Within r2SCAN, tetragonal LiAgF5 (I-4) is found to have a Li–F nearest-neighbor distance of 1.88 Å and an Ag–F nearest-neighbor distance of 1.91 Å.
Within r2SCAN, rhombohedral CeHf3N4 (R-3m) is found to have a Hf–N nearest-neighbor distance of 2.19 Å and a Ce–N nearest-neighbor distance of 2.55 Å.
Within r2SCAN, rhombohedral Mg4Au2In (R-3m) is found to have a Mg–Au nearest-neighbor distance of 2.71 Å and a Mg–In nearest-neighbor distance of 2.97 Å.
tetragonal Ba2SbTe5 (I4mm) was studied in r2SCAN+rVV10, where its Sb–Te nearest-neighbor distance equals 2.96 Å and its Ba–Te nearest-neighbor distance equals 3.65 Å.
Sc3FeSi3 (C2/m) was studied in r2SCAN, where its Fe–Si nearest-neighbor distance equals 2.29 Å, its smallest silicon–silicon separation d_min equals 2.44 Å and its Sc–Si nearest-neighbor distance equals 2.74 Å.
Within r2SCAN, InTi4S8 (R-3m) is found to have a Ti–S nearest-neighbor distance of 2.43 Å and an In–S nearest-neighbor distance of 2.80 Å.
hexagonal SrAuAl (P63/mmc) was studied in r2SCAN, where its Au–Al nearest-neighbor distance equals 2.58 Å and its Sr–Au nearest-neighbor distance equals 3.43 Å.
tetragonal Y2Ir4GaSi3 (P-4m2) was studied in r2SCAN, where its Ir–Si nearest-neighbor distance equals 2.34 Å, its Ir–Ga nearest-neighbor distance equals 2.46 Å and its Y–Ir nearest-neighbor distance equals 3.12 Å.
Within r2SCAN, orthorhombic Nb3Rh3Pt2 (Pmmm) is found to have a Nb–Rh nearest-neighbor distance of 2.73 Å and a Rh–Pt nearest-neighbor distance of 2.76 Å.
Ho4RuBr5 (P42/nnm) was studied in r2SCAN+rVV10, where its Ho–Ru nearest-neighbor distance equals 2.64 Å and its Ho–Br nearest-neighbor distance equals 2.87 Å.
Within r2SCAN, U4RuPt (P1) is found to have a smallest uranium–uranium separation d_min of 2.56 Å, a U–Ru nearest-neighbor distance of 2.70 Å and a Ru–Pt nearest-neighbor distance of 2.81 Å.
cubic Fe2GaSi (Pm-3m) was studied in r2SCAN, where its Fe–Si nearest-neighbor distance equals 2.34 Å and its Fe–Ga nearest-neighbor distance equals 2.44 Å.
Ba4Pt (P2/m) was studied in r2SCAN+rVV10, where its Ba–Pt nearest-neighbor distance equals 3.07 Å.
Within r2SCAN, monoclinic Sr2CuF8 (C2/m) is found to have a Cu–F nearest-neighbor distance of 1.77 Å, a smallest fluorine–fluorine separation d_min of 1.94 Å and a Sr–F nearest-neighbor distance of 2.45 Å.
tetragonal Au3In (I4/mmm) was studied in r2SCAN, where its smallest gold–gold separation d_min equals 2.93 Å and its Au–In nearest-neighbor distance equals 2.93 Å.
Within r2SCAN+rVV10, rhombohedral CsK2SbI6 (R3) is found to have a Sb–I nearest-neighbor distance of 3.02 Å, a K–I nearest-neighbor distance of 3.43 Å and a Cs–I nearest-neighbor distance of 3.69 Å.